Calculations on a sheet of C with PBE yield an average in-plane Young's modulus of the sheet of 342.4 N/m.

With r2SCAN, we obtain for RuW7 in Im-3m, No. 229 (+1.6% uniaxial strain along [111]) an electronic density of states near the Fermi level (within about 0.2 eV) of 0.655 states/eV per atom, an energy relative to the unstrained structure of 4.355 meV per atom and a tension-positive uniaxial stress of 5.702 GPa.

With PBE, we obtain for ordered Mg0.375Zn0.625O in Pm, No. 6 an average volume per atom of 12 Å³/atom.

With SCAN, we obtain for Sc3In3GaN7 in R3m, No. 160 a hole conductivity effective mass (directional harmonic mean) of 0.483 m0.

With r2SCAN, we obtain for Al4O4TeSe in Cmmm, No. 65 a volumetric mass density of 4.835 g/cm³, a mean distance to the closest neighbouring atom of 2.146 Å, a unit-cell edge length a of 4.887 Å, a lattice constant b of 10.89 Å, a unit cell dimension c of 4.886 Å and an average Al-site bond length (4 nearest neighbors) of 1.913 Å.

With LDA, we obtain for TaNbO5 in Pmc21, No. 26 a calculated min. direct gap of 2.727 eV.

With r2SCAN, we obtain for KLaSiS4 in P21/m, No. 11 (+1.2% biaxial strain in the (001) plane) (remark: doubtful) a hole conductivity effective mass (directional harmonic mean) of 0.809 m0.

With PBEsol, we obtain for NaLiO in P63/mmc, No. 194 an average electron effective mass of 0.42 m0.

With SevenNet-l3i5 (machine-learned potential), we obtain for Re2ZnAl in P4/mmm, No. 123 an average volume per atom of 15 Å³/atom.

With SCAN, we obtain for rhombohedral potassium niobium oxide (-1% biaxial strain in the (0001) plane) an average electron effective mass of 0.74 m0.

Calculations on Na2ZnSnO4 in P1, No. 1 with LDA (remark: doubtful) yield a hole conductivity effective mass (directional harmonic mean) of 1.889 m0.

Calculations on WMo2Pt6 in C2/m, No. 12 (-0.8% uniaxial strain along [001]) with PET-OMat-S (machine-learned potential) yield an average volume per atom of 15 Å³/atom.

Calculations on PbSi4Ge5 in I-4m2, No. 119 with PET-OMAD-S (machine-learned potential) yield a heat of formation of 0.1 eV per atom.

With EAM (force field), we obtain for L12 Fe3Pt in Pm-3m, No. 221 a polycrystalline shear modulus in the Voigt-Reuss-Hill approximation of 36.02 GPa, an aggregate Young's modulus Y (VRH) of 100.5 GPa, a C11 of 170.1 GPa, a C12 of 153.4 GPa, a C44 of 84.19 GPa and a Poisson's ratio νH in the Hill approximation of 0.395.

Calculations on Ca3ZrOsO7 in I4mm, No. 107 with optB88-vdW (remark: doubtful: it includes the strain energy of another functional's geometry) yield a heat of formation of -2.9 eV per atom.

Calculations on ordered Si0.5Ge0.5 in P-3m1, No. 164 with GW (G0W0@PBE) yield a calculated bandgap of 0.9 eV. In the lab, Si0.5Ge0.5 (alloy, amorphous) shows an optical gap of 1.45 eV (film, hydrogenated a-Si,Ge:H, about 50 at.% Ge, glow discharge, Tauc plot).